Computed values

1. ordered Mg0.5Cd1.5GeTe1.5Se1.5 (R3m): r²SCAN+rVV10 average volume per atom 28.5 Å^3/atom
2. VBe2BO6 (C2): r²SCAN average volume per atom 8.8 Å^3/atom